DFT results

Crystal & System & Theory & Remark & Result \\
\hline
isolated slab with 6 metal-atom layers built from bulk ferroelectric Pca21 Hf$_{0.5}$Zr$_{0.5}$O$_2$ in the (010) orientation & alternating hafnium and zirconium planes, polar along c, 1 by 2 cell, both faces bare & one-shot HSE06 on r²SCAN+rVV10 orbitals and geometries & not checked against measurements; it may have no barrier to the lower form; only metastable; the k-mesh can miss a band edge & electron affinity (from the bulk band edge, face with the higher vacuum level) 3.45 eV; electron affinity (from the bulk band edge, face with the lower vacuum level) 2.65 eV \\
low-cristobalite SiO$_2$ (101) facet terminated by single silanols at 4.9/nm² & Si atom (in a molecule with no bond to the surface; bonded to 2 O and 2 C) of intact adsorbed SiMe2(OMe)2, θ = 0.61 nm⁻² & PBEsol ΔSCF on r²SCAN+rVV10 geometries & not checked against measurements & core-level Si 2p3/2 binding-energy shift (relative to Si bonded to 2 O and 2 C in gaseous SiMe2(OMe)2) 0.53 eV \\
Pd monomer on Mo(211) & - & r²SCAN+rVV10 & the program warned about an electronic state; the slab's magnetism may be an artefact & energy change on exchange with a surface atom 1.021 eV \\
monoclinic HfO$_2$ & nearest-neighbor C$_\text{O}$–Mg$_\text{Hf}$ pair, -1 charge state, spin-1/2, at the O site with 3 Hf neighbors at an average distance of 2.08 Å, near-C1 symmetry & PBEsol on HSE06 geometries & this charge is never the stable one & net spin on all the C atoms 0.59 electrons; net spin on all the Hf atoms 0.12 electrons; net spin on all the Mg atoms 0.01 electrons; net spin on all the O atoms 0.28 electrons \\